First-principles data

[r2SCAN+rVV10] Au2Sn2O3 (P-1, no. 2): volume = 14.7 Å³ per atom
[PBEsol] VMo2MnB8 (R3m): volume = 8.2 Å³ per atom